crystal & space group & case & functional & calculated Eg [eV] & experiment \\
\hline
double perovskite BiInCs2Br6 & Fm-3m, cubic & - & HSE06 & 0.73 & - \\
cubic TiBaLiH6 & F-43m, cubic & - & PBE & 0.00 & - \\
tetragonal Ga6PdLa & P4/mmm, tetragonal & -2.4% biaxial strain in the (110) plane & PBE & 0.00 & - \\
rhombohedral Zn2Li2PAs & R3m, rhombohedral & +3.6% biaxial strain in the (0001) plane & LDA & 0.47 & - \\
InGaS2 & - & sheet & HSEsol & 2.65 & - \\
rhombohedral GeSi4 & R-3m, rhombohedral & -1.5% biaxial strain in the (0001) plane, other dimensions held & PBEsol & 0.36 & Si0.8Ge0.2 (alloy, amorphous): optical gap = 1.62 eV (film, hydrogenated (a-Si1-xGex:H), glow discharge) \\
GaAl2As2Sb & P3m1 & - & HSE06+D3(BJ) & 0.79 & - \\
cubic AlLaO3 & - & - & HSE06@PBE & 5.11 & AlLaO3 (amorphous): band gap = 5.6 eV \\